DFT results

| compound | space group | system | method | remark | result |
|---|---|---|---|---|---|
| zinc-blende GaAs | F-43m | Ga on As's site next to Zn on Ga's site, in its lowest form at each charge | DD-r2SCAN | the spin is unsure | lowest principal value of the defect elastic dipole, q = +1, Fermi energy at the valence-band maximum (expansion positive) 0.5 eV; intermediate principal component of the defect elastic dipole in charge state +1, Fermi energy at the valence-band maximum, positive for a defect that expands the host 5.6 eV; highest elastic dipole principal value for the defect with charge +1, Fermi level at the top of the valence band (expansion positive) 5.6 eV |
| α-quartz SiO2 | P3221 | As on Si's site next to S on O's site, in its lowest form at each charge | HSE06 | not checked against measurements | lowest principal value of the defect elastic dipole, q = -1, Fermi energy at the valence-band maximum (expansion positive) 1.2 eV; intermediate principal component of the defect elastic dipole in charge state -1, Fermi energy at the valence-band maximum, positive for a defect that expands the host 4.9 eV; highest elastic dipole principal value for the defect with charge -1, Fermi level at the top of the valence band (expansion positive) 12.6 eV |
| monoclinic hafnia | - | defect pair of tantalum replacing hafnium and carbon replacing oxygen, in its lowest form at each charge | HSE06 | not checked against measurements | lowest principal value of the defect elastic dipole, q = -1, Fermi energy at the valence-band maximum (expansion positive) -1.0 eV; intermediate principal component of the defect elastic dipole in charge state -1, Fermi energy at the valence-band maximum, positive for a defect that expands the host 1.1 eV; highest elastic dipole principal value for the defect with charge -1, Fermi level at the top of the valence band (expansion positive) 4.9 eV |
| sapphire (aluminum oxide) | - | defect pair of silicon replacing aluminum and magnesium replacing aluminum, in its lowest form at each charge | HSEsol | not checked against measurements | lowest eigenvalue of the elastic dipole tensor in charge state 0 (positive for lattice expansion) 1.3 eV; intermediate eigenvalue of the elastic dipole tensor in charge state 0 (positive for lattice expansion) 1.3 eV; P1 in the 0 charge state (elastic dipole principal values ordered P1 ≥ P2 ≥ P3, positive for dilatation of the crystal) 1.4 eV |